Calculated properties

According to DFT-LDA, Si$_{3}$C (space group P-4m2, #115) ((001)-plane biaxial strain: +2.4%) has a softest optical mode frequency at q = 0 (negative if unstable) of 193.5 cm^-1. At the EAM (force field) level, TaMoCo$_{4}$Ni$_{2}$ (space group Amm2, #38) shows a softest optical mode frequency at q = 0 (negative if unstable) of 60.91 cm^-1. According to PBEsol+D3, cotunnite-type BaBr$_{2}$ has a softest optical mode frequency at q = 0 (negative if unstable) of 31.77 cm^-1. At the PBE+D3(BJ) level, LaGaTe$_{3}$ (space group P3m1, #156) shows a softest optical mode frequency at q = 0 (negative if unstable) of 25.41 cm^-1. According to DFT (PBEsol), GaScN$_{2}$ (space group P3m1, #156) has a softest optical mode frequency at q = 0 (negative if unstable) of 144.7 cm^-1 and a mean electronic dielectric constant ε$_{∞}$ of 6.605. According to MACE-MPA-0 (machine-learned potential), a nanosheet of NbSe$_{2}$ (+1.5% in-plane uniaxial strain perpendicular to the shortest lattice vector) has a softest optical mode frequency at q = 0 (negative if unstable) of 110.4 cm^-1. According to MACE-MPA-0 (machine-learned potential), ZrTi$_{3}$Se$_{8}$ (space group Cmmm, #65) has a softest optical mode frequency at q = 0 (negative if unstable) of 31.33 cm^-1. According to SevenNet-0 (machine-learned potential), KBiNb$_{2}$O$_{6}$ (space group I-42m, #121) has a softest optical mode frequency at q = 0 (negative if unstable) of -81.52 cm^-1. At the SevenNet-0 (machine-learned potential) level, a sheet of VSe2 shows a softest optical mode frequency at q = 0 (negative if unstable) of 111.2 cm^-1. At the rigid-ion Morse (force field) level, TiSn$_{3}$O$_{8}$ (space group Immm, #71) (uniaxial strain ε = -1.5% along [100]) shows a softest optical mode frequency at q = 0 (negative if unstable) of 133.3 cm^-1. According to bond-order (force field), CdZnTe$_{2}$ (space group R3m, #160) ((0001)-plane biaxial strain: -0.75%) has a softest optical mode frequency at q = 0 (negative if unstable) of 61.85 cm^-1. According to PBE+D3(BJ), InBNSb (space group P-6m2) has a softest optical mode frequency at q = 0 (negative if unstable) of -162.6 cm^-1. According to revPBE+D3(BJ), Sn$_{3}$N$_{4}$ (space group I-43d, #220) has a softest optical mode frequency at q = 0 (negative if unstable) of 54.06 cm^-1. At the PET-OMAD-S (machine-learned potential) level, BaPbAsI (space group Pmm2, #25) shows a softest optical mode frequency at q = 0 (negative if unstable) of -36.15 cm^-1. At the r2SCAN meta-GGA level, orthorhombic tridymite (SiO$_{2}$) (space group C222$_{1}$, #20) shows a softest optical mode frequency at q = 0 (negative if unstable) of 51.06 cm^-1. At the DFT (PBEsol) level, CaCl$_{2}$ (space group Pnnm, #58) (cell parameters taken from CaBr$_{2}$) shows a softest optical mode frequency at q = 0 (negative if unstable) of 49.84 cm^-1, a mean electronic dielectric constant ε$_{∞}$ of 2.664 and a static refractive index n(0) averaged over directions of 1.632. In the lab, unstrained CaCl2 (Pnnm) shows a refractive index of 1.52 (at 589 nm, 298 K). According to MACE-MPA-0 (machine-learned potential), AsGaB$_{2}$N$_{4}$ (space group Pm, #6) has a softest optical mode frequency at q = 0 (negative if unstable) of 138.4 cm^-1. According to DFT (PBEsol), tetragonal Cs₂PdI₆ (space group I4/mmm) (under biaxial strain of -1% in the (001) plane) has a softest optical mode frequency at q = 0 (negative if unstable) of 12.81 cm^-1. According to DFT (PBE), orthorhombic perovskite BaTiO$_{3}$ (remark: doubtful) has a softest optical mode frequency at q = 0 (negative if unstable) of -50.60 cm^-1. At the DFT (PBE) level, Ga$_{2}$S$_{3}$ (space group R-3c, #167) ((0001)-plane biaxial strain: +3.6%) shows a softest optical mode frequency at q = 0 (negative if unstable) of 64.35 cm^-1. At the DFT (PBE) level, Ga$_{2}$AlNP$_{2}$ (space group Imm2, #44) shows a softest optical mode frequency at q = 0 (negative if unstable) of 90.08 cm^-1. At the DFT (PBEsol) level, orthorhombic perovskite BaZrS$_{3}$ ((100)-plane biaxial strain: +3%) shows a softest optical mode frequency at q = 0 (negative if unstable) of 43.14 cm^-1. According to DFT (PBEsol), WMo$_{2}$C$_{3}$ (space group P-6m2, #187) (3 GPa) has a softest optical mode frequency at q = 0 (negative if unstable) of 171.5 cm^-1. At the DFT (PBEsol) level, ecandrewsite (ZnTiO$_{3}$) shows a softest optical mode frequency at q = 0 (negative if unstable) of 138.1 cm^-1, a mean electronic dielectric constant ε$_{∞}$ of 5.900, a static refractive index n(0) averaged over directions of 2.429 and a n$_{e}$ − n$_{o}$ of -0.239.